Q: What does GW (G0W0 from r2SCAN) give for a neutral As vacancy (site 4 of 4) in Ga2Al3PAs4 (R3m) (70-atom cell)?
A: The computed max. energy gap near EF is 0.857 eV and the computed energy gap between occupied and unoccupied states is 0.642 eV.

Task: estimate the r²SCAN result for the neutral point defect V_Te (next to 3 Mg and 1 Zn) in monoclinic ordered Mg0.2Zn0.8S0.6Te0.4 (Cm) (30 atoms per supercell, pure elements as reference).
Answer: formation enthalpy 2.17 eV

Task: estimate the r²SCAN result for tetragonal Ag3BaIn4 (P4/mmm).
Answer: unit-cell edge length a 4.697 Å and cell parameter along the c axis 9.338 Å

Q: What does HSE give for Ge substituting for In (site 1 of 3) in In6AlSb7 (I-4m2) (1 in 12)?
A: The computed energy gap between occupied and unoccupied states is 0.000 eV.

Q: What does WC give for cubic AgSbSn (F-43m) (remark: doubtful: it includes the strain energy of another functional's geometry)?
A: The heat of formation is 0.04 eV per atom.

Q: What does r²SCAN give for Ga substituting for Al in Ti3Al (Pm-3n) (1 in 8)?
A: The substitutional energy is -0.46 eV.

Task: estimate the r2SCAN+D3(BJ) result for the point defect Sb_Se (site 3 of 4) in monoclinic ordered HfS0.8Se0.8Te0.4 (Cm) (site fraction 1/8).
Answer: unit-cell edge length a 32.57 Å, length of lattice vector b 3.744 Å, cell parameter along the c axis 6.290 Å, average of the 3 shortest interatomic distances from the doping site 2.877 Å and per-atom volume change ΔV/V0 -0.648 %

Q: What does r²SCAN give for the neutral point defect V_Cu in cubic Cu3O12Ti4 (Im-3) (supercell of 38 atoms)?
A: The mean outward NN displacement Δr around the defect is 0.189 Å and the maximum host-atom displacement is 0.195 Å.